Task: estimate the rev-vdW-DF2 on r²SCAN+rVV10 geometries result for the reaction Si-CH3 + H2 → Si-H + CH4 of one molecule with one Si-CH3 bond in methylated silica glass (SiCOH) with three Si atoms for every two methyl groups (simulation cell Si<sub>27</sub>C<sub>18</sub>O<sub>45</sub>H<sub>54</sub>) (lowest located in a site search for this bond type) (remark: barely checked against measurements; the glass is a bond-switching model; probably about 0.2 eV too low, to judge by coupled cluster on molecules).
Answer: ΔE‡ (relative to the separated gas molecule and glass) 2.80 eV

Task: estimate the PBE0-D3(BJ)//ωB97X-D3(BJ) result for the gas-phase dissociation SiMe3F → SiMe3 + F (remark: not checked against measurements).
Answer: bond cleavage energy at 0 K 6.61 eV

Task: estimate the r²SCAN+rVV10//rev-vdW-DF2 result for Ni(iPr-dad)2 adsorbed on Ni/Si-terminated NiSi(111) (iPr-dad: 1,4-diisopropyl-1,4-diazabutadiene) (remark: the same calculation in rev-vdW-DF2 missed its lab check).
Answer: surface binding energy of the adsorbate, E<sub>b</sub> (negative if bound) -2.09 eV and ΔE<sub>form</sub> (ref. Ni(s), CH<sub>4</sub>(g), NH<sub>3</sub>(g), H<sub>2</sub>(g)) 15.79 eV

Q: What does HSE06 ΔSCF on r²SCAN geometries give for B on Al's site next to interstitial H in wurtzite AlN (space group P63mc) (charge +1, atom: N with 1 H at 1.01 Å and 3 Al at 1.88 to 1.90 Å, 1.0 Å from the defect) (remark: such values missed their lab check)?
A: The N 1s core-level binding energy shift from the defect-free crystal is 1.28 eV.

Task: estimate the DLPNO-CCSD(T)/CBS//B3LYP-D4 plus ωB97M-V/SMD solvation result for HF-mediated Si–O bond scission in the SiO<sub>2</sub> model cluster Si(OSiH<sub>3</sub>)(OH)F-OSiH<sub>3</sub> in water (with 3 extra explicit water molecules and 1 M etchant, via an associative route) (remark: this method missed its lab check).
Answer: ΔG of the product complex vs. separated reactants (25 °C) 23.7 kJ/mol

Q: What does rev-vdW-DF2 give for an ordered monolayer of the alkyne C8H6 (R-C≡CH → RCC* + ½ H2, R = phenyl) on bare W(110) surface (packing density 4.72 molecules/nm², 2 per supercell)?
A: The mean count of surface attachment bonds is 6 per molecule and the mean molecule–substrate carbon–tungsten bond distance is 2.23 Å.

Task: estimate the RPBE result for C migration by the interstitial mechanism in Rh (space group Fm-3m) (path: the lowest for long-range travel).
Answer: diffusion barrier 1.56 eV

Task: estimate the RPBE//r²SCAN+rVV10 result for the reaction O-AlEt2* + H → O-AlEt(CH2CH2)* + H2 (hydrogen abstraction by a radical; following O-H* + AlEt3 → O-AlEt2* + C2H6; the grafted Al is bonded to one O and one OH of the surface) on (101)-oriented alpha-cristobalite SiO<sub>2</sub> with a silanol number of 4.9 OH/nm2 (all single silanols) (simulation cell of area 1.63 nm²) (remark: not checked against measurements; no other adsorption site was searched).
Answer: energy of adsorption of the unreacted species (exothermic taken as negative) 0.09 eV

Q: What does PBE0-D3(BJ)//ωB97X-D3(BJ) give for the gas-phase ligand exchange Rh(C2H4)2(acac) + BH3 → RhH(C2H4)2 + BH2OC(CH3)(CHC(CH3)(O)) (acac: acetylacetonate) (remark: not checked against measurements)?
A: The enthalpy of reaction at 298 K is -56.5 kJ/mol.

Task: estimate the r2SCAN meta-GGA result for an O atom (bonded to 2 In and 2 Zn; 2.95 Å from the defect) at interstitial H (charge -1; as H on metal; nearest metals Zn at 1.7 Å, In at 1.8 Å, Zn at 3.0 Å, In at 3.2 Å and In at 3.3 Å) in amorphous indium zinc oxide with an atomic In:Zn ratio of 2:1 (remark: not checked against measurements; a learned potential made the glass; usually not the lowest form at this charge; without the cell's charged background, about 0.2 eV higher per unit of positive charge; with the core hole its sign may differ).
Answer: initial-state O 1s binding energy relative to the average for oxygen in the defect-free film 0.25 eV and initial-state oxygen 1s core-electron binding energy minus that of the same atom without the defect 0.17 eV

Task: estimate the B3LYP-D4/C-PCM with no outer waters result for aqueous [Ti(C2O4)2(OH)2]²⁻ (distorted octahedral, singlet, ligand bound by 4 carboxyl O; ligand, in any protonation state: oxalate).
Answer: shortest Ti–O(carboxyl) bond length 2.016 Å, length of the longest titanium–carboxyl oxygen bond 2.090 Å and titanium–hydroxide bond length 1.827 Å

Task: estimate the harmonic transition-state theory on RPBE//rev-vdW-DF2 result for the reaction MoF6* + SiH3* → MoF5* + SiH3F* on Si-terminated Mo3Si(110) (remark: DFT didn't follow the whole path; further bonds break past the saddle).
Answer: 200 °C forward rate constant per site at unit coverages, log10(k/s⁻¹) -0.2, 300 °C forward rate constant per site at unit coverages, log10(k/s⁻¹) 1.8, 400 °C forward rate constant per site at unit coverages, log10(k/s⁻¹) 3.2 and log10 k<sub>b</sub> (s⁻¹ per site, unit coverages) at 300 °C -5.0

Q: What does LAK on r²SCAN geometries give for a Zn atom (bonded to 4 O; to 3 O without the defect; 3.08 Å from the defect) at an O vacancy holding one H (charge -1; as H on metal; the missing O was bonded to 2 Ga and 1 Zn; nearest metals Ga at 1.9 Å, Zn at 2.1 Å, Ga at 2.7 Å, Ga at 3.1 Å and Zn at 3.4 Å) in a-InGaZnO<sub>4</sub> (remark: such values missed their lab check; a learned potential made the glass; it may ionize in a larger cell; metals trap two of the electrons, and in HSE06 such forms are almost never as stable as charge +1)?
A: The electric quadrupole interaction constant C_Q(⁶⁷Zn) is 43.6 MHz.

Q: What does r²SCAN-D4//ωB97X-D3(BJ) give for gaseous BiF3 (name: bismuth trifluoride) (remark: not checked against measurements)?
A: The vertical ionization potential is 12.25 eV, the first adiabatic ionization energy is 12.16 eV, the vertical electron affinity (VEA) is 0.75 eV, the adiabatic electron affinity (AEA) is 1.53 eV and the vertical detachment energy of the anion is 3.26 eV.

Task: estimate the PBE0-D3(BJ) result for the gas-phase reaction B(NHtBu)3 → B(NHtBu)2 + NHtBu.
Answer: B-N internuclear distance to the outgoing ligand in the undissociated reactant 1.433 Å, total Wiberg-Mayer bond order to the leaving ligand 1.14, relaxed stretching force constant of the bond being broken 532 N/m, Bader fragment charge of the leaving ligand before dissociation -0.75 e and electronic dissociation energy to unrelaxed fragments 508 kJ/mol

Task: estimate the B2GP-PLYP-D3(BJ)//ωB97X-D3(BJ) result for gas-phase FeS<sub>2</sub> fragmenting into FeS and atomic sulfur (remark: not checked against measurements; a ground state's spin is unsure).
Answer: bond cleavage energy at 0 K 2.81 eV

Task: estimate the CCSD(T)//ωB97X-D3(BJ) result for the dissociation of gaseous Ga(OH) into Ga and OH (remark: not checked against measurements).
Answer: bond cleavage energy at 0 K 4.71 eV

Task: estimate the scalar-relativistic LDA result for the F–Br pair (neutral atoms, isolated) (lowest state found, referenced to the free atoms) (remark: not checked against measurements).
Answer: E<sub>int</sub> at R = 1.6 Å -3.640 eV

Task: estimate the RPBE result for V_Ir at the fcc Ir(331) surface (bulk-terminated surface) (remark: not checked against measurements).
Answer: formation energy referenced to the bulk 0.72 eV

Task: estimate the a collision-limit estimate on r²SCAN-D4//PBE0-D3(BJ) result for the gas-phase reaction YCp2(hmds) → YCp2 + hmds (hmds: bis(trimethylsilyl)amido) (remark: not checked against measurements).
Answer: upper-limit estimate of log10(k<sub>∞</sub> / s⁻¹) at T = 200 °C -27.6, upper-limit estimate of log10(k<sub>∞</sub> / s⁻¹) at T = 300 °C -19.0 and upper-limit estimate of log10(k<sub>∞</sub> / s⁻¹) at T = 400 °C -12.9

Task: estimate the HISS result for V_O + 2F near the interface of a-Al<sub>2</sub>O<sub>3</sub> on bixbyite In<sub>2</sub>O<sub>3</sub>(001) (a-Al<sub>2</sub>O<sub>3</sub> side of interface 1, d = 1.9 Å) (remark: one site in one model; not checked against measurements).
Answer: E<sub>bind</sub>(2 F) referenced to free atoms, positive for binding, q = 0 for both initial and final states 12.22 eV

Task: estimate the r2SCAN meta-GGA result for Ga on Si's site next to interstitial H in zinc-blende SiGe (space group F-43m) (an ordered alloy, charge 0, Cs symmetry, local vibrational mode: the 3rd highest of 4 found about its light atoms, mostly of atoms other than the defect's H, in a phonon gap).
Answer: fraction of the mode's kinetic energy on a Ga atom 1.69 Å from the defect's H atom 0.50, normalised kinetic energy distribution (KED) weight of the Ge atom contributing more to the mode out of 2 nearby 0.18, modal KE fraction (nearby Ge, lower value of 2) 0.18 and mode kinetic energy fraction on the defect H 0.04

Task: estimate the RPBE//rev-vdW-DF2 result for the reaction cyclo[C(CH2CH3)(O)CHCHCHCHCH]* → cyclo[C(CH2CH3)(O)CCHCHCHCH]* + H* on Mo(321).
Answer: energy barrier for the surface reaction from the adsorbed initial state 0.96 eV

Q: What does r²SCAN-D4/SMD//B3LYP-D4 give for the aqueous cleavage of the B-O bond of [B(OH)F2-OSiH3]⁻ (a cluster model of borosilicate glass) by HF (reactants plus 3 explicit H2O, etchant conc. 1 M, dissociative mechanism) (remark: this method missed its lab check)?
A: The Gibbs free energy of the reactant complex relative to the separated reactants at 25 °C is 9.0 kJ/mol, the Gibbs energy of the first transition state relative to the separated reactants (B-O breaks and H transfer, 25 °C) is 60.8 kJ/mol, the G<sub>rel</sub> of the intermediate (bond cleaved without replacement, T = 25 °C, isolated reactants as zero) is 55.6 kJ/mol and the ΔG of the product complex vs. separated reactants (25 °C) is -2.6 kJ/mol.

Task: estimate the rev-vdW-DF2 result for SiH2N(C(CH3)(NCH3))(CH3) adsorbed on Si-terminated MnP-type RhSi(011) (axes b < a < c).
Answer: closest N(ads)–Si(surf) contact 1.86 Å, closest Si(ads)–Rh(surf) contact 2.33 Å, shortest silicon-silicon bond from adsorbate to surface 2.84 Å, closest H(ads)–Rh(surf) contact 1.71 Å, longest C-N bond length in the adsorbate 1.47 Å and d(C–C) in the adsorbate 1.50 Å

Task: estimate the PBE0-D3(BJ)//ωB97X-D3(BJ) result for the gas-phase dissociative electron attachment e⁻ + SiPhF3 → SiF3 + Ph⁻ (remark: not checked against measurements).
Answer: thermodynamic threshold energy at 0 K 3.62 eV

Q: What does ωB97M-V//ωB97X-D3(BJ) give for Pd(OH)⁻(g) → Pd⁻(g) + OH(g) (remark: not checked against measurements)?
A: The energy of dissociation at 0 K is 3.16 eV.

Task: estimate the r2SCAN meta-GGA result for Ga on Ge's site next to P on Ge's site in diamond-cubic Ge (space group Fd-3m) (at the measured lattice, charge 0, C3v symmetry, local vibrational mode: the 2nd highest of 2).
Answer: harm. freq. 338 cm-1 and harmonic vibrational frequency (64-site supercell, single k-point) 340 cm-1

Q: What does B3LYP-D4/C-PCM with no outer waters give for [Ni(C<sub>2</sub>H<sub>4</sub>NO<sub>2</sub>)(OH)(H<sub>2</sub>O)<sub>3</sub>] (solvent: water) (octahedral, triplet, ligand bound by 1 amine N and 1 carboxyl O; ligand, in any protonation state: glycinate)?
A: The maximum harmonic vibrational wavenumber is 3831 cm-1.

Q: What does GGA-PBEsol give for the (0 0 1)/(-2 2 1) asymmetric [110] tilt boundary with a misorientation of 70.5° in CsCl-structured NiAl (remark: not checked against measurements)?
A: The grain boundary energy is 0.59 J/m^2.

Q: What does GGA-PBEsol give for the Al-terminated θ-CuAl2(110) / about 10 Å of melt-quenched TiN / Al-terminated θ-CuAl2(110) junction (lowest-energy structure of 3 small-cell samples, stack written from bottom to top, close-packed directions parallel) (remark: the same calculation in r2SCAN missed its lab check; a learned potential made the glass)?
A: The W<sub>sep</sub>,rigid at the weakest cut is 2.29 J/m^2, the work of separation after relaxation at the weakest rigid cleavage plane is 1.84 J/m^2, the rigid work of separation (between the lower CuAl2 and the TiN) is 2.29 J/m² and the rigid work of separation (between the TiN and the upper CuAl2) is 2.70 J/m².

Task: estimate the r2SCAN meta-GGA result for the Co<sub>Cu</sub> defect in cubic copper (space group No. 225).
Answer: Bader charge on Co 0.20 e, Co magnetic moment 1.83 μ_B, relaxation volume 0.5 Å^3 and shortest cobalt-copper distance 2.53 Å